First-principles data

[RPBE at r2SCAN's lattice] wurtzite beryllium oxide (space group #186), complex of a B-on-Be substitution and a B-on-Be substitution, C1 geometry, q = -1: minimum B-O bond distance at the defect site = 1.447 Å, average B–O bond length (2 bonds) for the defect B atom farther from its nearest O = 1.516 Å